DFT results

gas-phase reaction Ir(EtCp)(cod) + H2O → Ir(OH)(cod) + EtCpH, cod: 1,5-cyclooctadiene by r2SCAN-D4//PBE0-D3(BJ) (remark: not checked against measurements; the saddle lies below the separated products; the barrier from the reactants' complex may be much higher) => one-step enthalpic barrier at 298 K, measured from the isolated reactants 86.6 kJ mol⁻¹
a free-standing (101) film of 2 cation layers cut from tetragonal (P42/nmc) Hf0.5Zr0.5O2, indexed on a 3.6 × 3.6 × 5.2 Å cell, Hf and Zr in alternate planes, in-plane lattice relaxed, with areas as cut, bare by LDA on r2SCAN+rVV10 geometries (remark: not checked against measurements; the film left that phase as it relaxed, and what it became depends on the search) => surface excess energy per unit area relative to the parent crystal, averaged over both sides 0.937 J m-2, energy above the bulk monoclinic (P21/c) polymorph 744.0 meV per cation, absolute vacuum-level difference between the two surfaces 0.00 eV
aniline adsorbed on bare α-Al2O3(0001), undissociated, 0.73 molecules/nm² by r2SCAN+rVV10 => E_ad (negative values indicate attraction to the surface) -2.25 eV
neutral N atom interacting with a neutral Ca atom in vacuum, lowest state identified, spin-unrestricted SCF by scalar-relativistic r2SCAN (remark: the basis may hold a barely bound electron too tightly) => excess of α over β electrons at an interatomic distance of 0.5 Å 1
4H-carborundum, B–O complex (B(C)–O(i)), 4H polytype, charge +1, Cs symmetry, local vibrational mode: the highest of 4, mainly a stretch of O-B by DFT-r2SCAN => harmonic vibrational wavenumber 1222 1/cm, harmonic vibrational frequency with ¹⁸O substituted for ¹⁶O at the defect O atom 1198 1/cm, harmonic LVM frequency for ¹⁰B instead of ¹¹B at the defect B site 1259 1/cm
m-ZrO2 (001) slab in vacuum (P21/c, 8 cation layers), each face losing 2 O per 27 Å² and gaining 2 F for every O lost by HSE06 on r2SCAN+rVV10 geometries (remark: not checked against measurements) => surface energy (mean of both faces, relative to the crystal and free HF and H2O at 0 K) -0.97 J m-2, excess energy over the bulk monoclinic (P21/c) polymorph and free HF and H2O molecules at 0 K -204.3 meV per cation, total-energy change per oxygen atom of the bare film replaced by 2 F, with uptake of HF and release of H2O (exothermic if negative) -2.057 eV, absolute vacuum-level difference between the two surfaces 0.00 eV, Δ(E_vac − E_VBM) relative to the bare film (bulk VBM, mean of the two faces) 1.86 eV
amorphous mixed oxide of indium, gallium and zinc in the atomic proportions 1:1:4, Zn atom (bonded to 4 O; 3.97 Å from the defect) at an O vacancy holding two H (charge 0; as two H on metals; the missing O was bonded to 4 Zn; nearest metals Zn at 1.9 Å, Zn at 2.0 Å, Zn at 2.1 Å, Zn at 2.1 Å and Zn at 3.7 Å) by DFT-r2SCAN (remark: not checked against measurements; a learned potential made the glass; includes a lasting rearrangement of the glass; with the core hole its sign may differ) => initial-state Zn 1s core-level binding energy shift relative to the Zn average in the defect-free film -0.11 eV, Zn 1s BE shift (initial state only, same atom, defective minus pristine) 0.13 eV
amorphous In-Zn-O with In:Zn = 2:1, O atom (of a hydroxyl; neighbours Zn at 2.02 Å (which has 4 O), Zn at 2.13 Å (5 O), In at 2.24 Å (6 O); H at 0.982 Å; 0.98 Å from the defect) at interstitial H (charge +1; as a hydroxyl; nearest metals Zn at 2.3 Å, In at 2.6 Å, In at 2.6 Å, Zn at 2.6 Å and In at 2.9 Å) by HSE06 on r2SCAN geometries (remark: such values missed their lab check; a learned potential made the glass) => nuclear quadrupole coupling constant C_Q of ¹⁷O -4.45 MHz, quadrupole asymmetry parameter η 0.37
wurtzite ZnO alloyed with Be at 8.33% of the cation sites, (0001) film, +2% epitaxial strain, one Zn44Be4O48 SQS supercell, single-domain state by r2SCAN+rVV10 (remark: not checked against measurements) => elastic tensor component C11 213 GPa, elastic tensor component C12 121 GPa, elastic tensor component C13 110 GPa, elastic tensor component C33 195 GPa, elastic tensor component C44 46 GPa
Hf0.5Zr0.5O2:Sb (Pca2₁, 18.8% cation-site substitution, 4.69% of O sites vacant for charge balance), unstressed, one Hf13Zr13Sb6O61 special quasi-random structure, single-domain, long axis labelled 1, positive 3 along the polarization relative to the fluorite parent phase by DFT-r2SCAN (remark: not checked against measurements) => 33 component of the piezoelectric stress tensor e -0.96 C/m², 31 component of the piezoelectric stress tensor e -1.97 C/m², 32 component of the piezoelectric stress tensor e -1.29 C/m², 15 component of the piezoelectric stress tensor e -0.56 C/m², 24 component of the piezoelectric stress tensor e 0.39 C/m²
Ir (iridium) (Fm-3m), suspended (110)-oriented film, 1.77 nm in thickness,, 13-atomic-layer-thick film by PBEsol on rescaled r2SCAN geometries => electronic density of states at the Fermi energy, N(E_F) 1.03 states/(eV atom)
H at an interstitial site in amorphous In-Ga-Zn oxide (In:Ga:Zn = 1:3:2 at. ratio) by HISS (remark: a learned potential made the glass; the activation energy is too high, to judge by measurements) => σ(E_m) for long-range migration from the deepest site, over samples, q = +1 0.22 eV
Mo/N-terminated β-Mo2N(001) with adsorbed Mo(NH)(CO)4 by RPBE//rev-vdW-DF2 (remark: the same calculation in rev-vdW-DF2 missed its lab check; some starts fell apart, so it may be short-lived) => E_f [Mo(s)/CH4(g)/H2O(g)/NH3(g)/H2(g) references] 6.78 eV
InGaZnO4 with an amorphous structure, O atom (bonded to 1 In, 1 Ga and 1 Zn; 3.40 Å from the defect) at an O vacancy (charge 0; the missing O was bonded to 1 In, 1 Ga and 2 Zn; nearest metals In at 1.7 Å, Zn at 1.9 Å, Zn at 2.1 Å, Ga at 2.6 Å and In at 3.3 Å) by LAK on r2SCAN geometries (remark: such values missed their lab check; a learned potential made the glass; the sign means little, as η is near 1) => nuclear quadrupole coupling constant C_Q of ¹⁷O 3.54 MHz
ordered In0.125Al0.875N (Cm), W atom occupying an Al lattice site (WAl), ordered alloy, 4b site with 4 N nearest neighbors at an average distance of 1.90 Å, Δμ_W = -1.09 eV and Δμ_Al = -3.06 eV relative to the elemental phases by r2SCAN with HSE06 band edges (remark: not checked against measurements) => E_form at the VBM (q = +2) -1.93 eV, E_form at the VBM (q = +1) 0.35 eV, E_form at the VBM (q = 0) 4.06 eV, E_form at the VBM (q = -1) 8.52 eV, formation energy for E_F in the middle of the band gap 2.60 eV
O at an interstitial site in amorphous In-Ga-Zn oxide (In:Ga:Zn = 2:1:3 at. ratio), at a site where it rests at charge 0 as a peroxide ion, with O bonded to Zn at 1.99 Å, Zn at 2.01 Å, Zn at 2.41 Å, and O bonded to Zn at 2.05 Å, Zn at 2.18 Å, In at 2.27 Å by DFT-r2SCAN (remark: a learned potential made the glass; not checked against measurements, and a related check on crystals missed; a single hole may be bound too weakly; one site in one model; includes a lasting rearrangement of the glass) => effective correlation energy U_eff -0.07 eV
gaseous RuI(CO)⁻, triplet, anion of: carbonyliodoruthenium by r2SCAN-D4//ωB97X-D3(BJ) (remark: the singlet is spin-contaminated, so the true gap is probably about twice this) => electronic energy difference (singlet minus triplet) 0.37 eV
LaPdTl (P-62m), r2SCAN structure by r2SCAN+SOC => ballistic-limit conductance per cross-sectional area, current crossing the (0001) plane 0.444 ×10¹⁵ S/m², ballistic-limit conductance per cross-sectional area, current crossing the (10-10) plane 0.270 ×10¹⁵ S/m², ballistic-limit conductance per cross-sectional area, current crossing the (11-20) plane 0.266 ×10¹⁵ S/m², ballistic-limit conductance per cross-sectional area, current crossing the (10-11) plane 0.429 ×10¹⁵ S/m²
P6₃mc phase of ZnO with 1.39% of its zinc atoms replaced by antimony (5.9×10²⁰ cm⁻³), non-SOC calculation, ordered array of charge-neutral dopants, undoped r2SCAN cell parameters, dopant point group 3m by LAK on r2SCAN geometries (remark: not checked against measurements; another form is close in energy, and other methods may prefer it) => energy shift of the top of the valence band on doping, with the cores of the host atoms lined up -0.008 eV, Bloch character retained by the valence band edge 96 %, antimony character of the valence band edge 0.0 %, CBM energy of the doped crystal relative to the pristine CBM, after alignment at the host cores 0.295 eV, Bloch spectral weight of the CB edge 72 %, Sb character at the bottom of the conduction band 9.0 %
elementary step SiF2I2* → SiF2I* + I* on the Ni-terminated (100) surface of δ-Ni2Si (axes b < a < c) by harmonic transition-state theory on rev-vdW-DF2 (remark: this method missed its lab check on barriers; a bond is so stretched that an adsorbate may be little more than its pieces) => log10 of the reverse rate coefficient in s⁻¹ per surface site at 300 °C, for unit coverages of the reacting species -7.3
adsorbate-free Si(001)-(2×1), reaction Si3H8(g) → SiH(SiH3)2* + H* (dissociative adsorption) at the two atoms of one dimer (bare Ge and bare Ge), lateral cell area of 2.36 nm² by transition-state theory on HSE06-D3(BJ)//r2SCAN+rVV10 (remark: r2SCAN+rVV10 missed its lab check on barriers) => log rate (base 10, s⁻¹ per free site) with the gas at 1 Torr as the initial state, at 400 °C 3.3, log rate (base 10, s⁻¹ per free site) with the gas at 1 Torr as the initial state, at 600 °C 2.6, log rate (base 10, s⁻¹ per free site) with the gas at 1 Torr as the initial state, at 800 °C 2.2, log rate (base 10, s⁻¹ per free site) with the gas at 1 Torr as the initial state, at 1000 °C 1.9, log k (base 10, s⁻¹) referenced to the adsorbed state, T = 400 °C 7.7, log k (base 10, s⁻¹) referenced to the adsorbed state, T = 600 °C 8.6
CH2CH(ads) → C2H2(ads) + H(ads) on the Ni(111) surface by rev-vdW-DF2 (remark: this method missed its lab check) => forward activation barrier from the adsorbed reactant 0.25 eV
atomic silicon adsorbed on the Si-terminated (10-11) surface of NbSi2 in the C40 structure, topmost atoms moved to the most favorable positions found, as-cut periodicity retained by RPBE (remark: not checked against measurements; this form of the face wouldn't be stable in equilibrium) => 300 °C effective formation energy referred to the bulk crystal at stoichiometry -0.09 eV
polar orthorhombic (Pca21) HfO2 with Eu on 12.5% of the cation sites and compensating vacancies on 3.12% of the O sites, stress-free, one quasi-random Hf28Eu4O62 cell by r2SCAN+rVV10 => tr(ε^S)/3 (static, relative) 22.2, static relative permittivity ε_r along the long axis a at constant strain 19.5, ε_22^S (static) 22.5, κ along the polar axis c (static, fixed strain) 24.6
OH- and H-covered (10-10) face of GaN (one OH on each topmost gallium, one H on each topmost nitrogen), etch step *Ga + *OH + HF(g) + HF(g) → *Ga-F + HF(g) + H2O(g) (HF turning OH into H2O, with a second HF as the proton's relay), 0.99 nm² slab model by r2SCAN+rVV10 (remark: the saddle covers only a later part of the step) => theoretical energy gap E_g of the thin slab with its surface states at the transition state 2.88 eV
tetragonal polymorph of HfO2 (P42/nmc) with zirconium replacing 75% of the host cations, fully relaxed Zr24Hf8O64 supercell, one special quasi-random structure by DFT-r2SCAN => minimum pseudocubic lattice parameter 5.084 Å, b_pc (a_pc ≤ b_pc ≤ c_pc) 5.084 Å, longest pseudocubic lattice parameter 5.220 Å
O dangling bond (backed by one Si) near the interface of SiO2 on Si(001) under 1.5% biaxial compression, depth in a-SiO2 = 5.4 Å, relative to interface 1 by DFT-HSE06 (remark: one site in one model) => net spin polarization N↑ − N↓ in charge state 0 1 Bohr magnetons, shortest bond distance from the O atom, to a neighbouring Si, charge state 0 1.655 Å, intrinsic atomic orbital (IAO) partial charge of O in charge state 0 -0.50 e, maximum Hirshfeld spin moment on a single atom (O), charge state 0 0.88 Bohr magnetons
Ga2O3 (bulk) (C2/m), etch reaction 1/2 Ga2O3(s) + 3 HCl(g) + CO(g) → GaCl3(CO)(g) + 1.5 H2O(g) by HSE06-D3(BJ)//r2SCAN+rVV10 (remark: only r2SCAN+rVV10 has a lab check's verdict) => overall reaction energy per atom removed -0.47 eV
alpha-quartz silicon(IV) oxide (P3221), C–K complex (C(Si)–K(i)), charge +1, C1 symmetry, local vibrational mode: the highest of 4 by PBEsol at r2SCAN's lattice (remark: its lab check passed, but had no case like this; may depend on the cell's size and k-points; may lie within the host's longitudinal optical band) => harmonic vibrational wavenumber 1231 1/cm
HNMe2 adsorbed on a free monolayer of WSe2, undissociated, 0.66 molecules/nm² by r2SCAN+rVV10 (remark: not checked against measurements) => E_ad (negative values indicate attraction to the surface) -0.37 eV
porous methylated silica glass (SiCOH) containing two CH3 groups per three Si (modeled by Si27C18O45H54), reaction Si-CH3 + NH3 → Si-NH2 + CH4 of one molecule with one Si-CH3 bond, 1.84 Å bond selected for a low-energy activated complex, first shell of 3 O and 1 C for the attacked Si, 3 H and 1 Si for the leaving C, Si–C–neighbor angles 109°, 112°, 112° by r2SCAN+rVV10 (remark: this method missed its lab check on reaction energies; the glass is a bond-switching model) => reaction energy E_rxn (w.r.t. the isolated molecule and bare glass, by-product outgassed, negative if downhill) -0.71 eV
clean Ru(0001), surface Ru atom (bonded to 9 Ru, and to Br of the adsorbate; level with the adsorbate-free surface's top heavy atom; one of 6 alike) beside reacted Br2 (split into 2 × Br (on Ru)), θ = 0.99 nm⁻² by PBEsol ΔSCF on r2SCAN+rVV10 geometries (remark: other products may be lower) => binding energy E_b of the ruthenium 3d5/2 level with respect to the Fermi energy after calibration to one experimental line 279.71 eV, ruthenium 3d5/2 core-electron binding energy shift (ΔCEBE) from the same level in the substrate -0.28 eV